Computed values

1. KrF2 (P4_2/mnm, No. 136), under 4 GPa: r²SCAN+D3(BJ) enthalpy difference with respect to the I4/mmm structure 50.55 meV atom⁻¹